First-principles data

When a film with its surfaces parallel to the (10-10) planes of MgCd3Zn2S6 (thickness ≈ 12 Å, indexed as {11-20} in the underlying hexagonal cell, O substituted for the outermost S) is calculated with HSEsol, the E_vac − E_VBM is 6.62 eV.

We ran r2SCAN+SOC on PdAg4Zn5 in #123 and found that its N(E) within ~0.2 eV of E_F is 0.287 states/eV per atom.

We ran HSE on a Ti3Ir2In3(10-10) slab in #189 (film thickness 6.3 Å) and found that its WF is 4.34 eV.

We ran MACE-MPA-0+D3(BJ) (machine-learned potential) on ordered MgSe0.75S0.25 in #221 and found that its atomic volume is 19.2 A^3/atom.

We ran optB88-vdW on Sc4HfTiNb2Ge4 in #121 and found that its N(E) within ~0.4 eV of E_F is 0.762 states/eV per atom.

We ran SOGGA on ordered W0.5Mo0.5Pt in #123 and found that its N(E) within ~0.4 eV of E_F is 0.793 states/eV per atom.

We ran vdW-DF-cx on a lead substitutional on aluminum (Pb_Al) in tetragonal Pt3Al in #127 (on 1 of 8 sublattice sites) (remark: doubtful: it includes the strain energy of another functional's geometry) and found that its substitution energy E_sub is 2.91 eV.

When a Fe5Pt5Pd2(100) slab in #12 (film thickness 18.1 Å) is calculated with GGA-PBEsol, the surface energy σ is 2.38 J m-2.

We ran r2SCAN+D3(BJ) on VPt2S3Se3 in #8 and found that its E_f is -0.59 eV/atom.

We ran AM05 on a cadmium substitutional on zinc (Cd_Zn) in VNi2Zn in #123 (on 1 of 8 sublattice sites) and found that its N(E) within ~0.4 eV of E_F is 0.740 states/eV per atom.

We ran r2SCAN+rVV10 on a magnesium substitutional on silicon (Mg_Si) in orthorhombic SiSe2 (on 1 of 12 sublattice sites) (remark: doubtful: the moment doesn't fit the electron count, so bands are partly filled on this k-mesh) and found that its net spin magnetic moment per cell is 1.785 Bohr magnetons and its maximum spin magnetic moment on a single atom is 0.155 Bohr magnetons.

We ran r2SCAN+rVV10 on VZnPt7 in #44 and found that its calculated bandgap energy is 0.00 eV.

We ran LDA on a neutral native hydrogen interstitial (H_i) in Rb2KCoH6 in #225 (simulation box of 40 atoms) and found that its calculated largest spacing between adjacent energy levels near the Fermi level is 1.127 eV and its calculated energy gap between occupied and unoccupied states is 0.000 eV.

We ran GGA-PBEsol on the (001) surface of BaCu2S2 in Pnma (20.4 Å film) and found that its surface energy σ is 0.72 J m-2.

We ran LDA on a neutral indium antisite on the antimony site (In_Sb) (site 1 of 4) in In5AlAs2Sb4 in #6 (24-atom supercell, referenced to the pure elements) (remark: doubtful: it includes the strain energy of another functional's geometry) and found that its E_form is 1.37 eV.

When Sr6AgCu in #163 is calculated with optB88-vdW, the N(E) within ~0.4 eV of E_F is 0.861 states/eV per atom.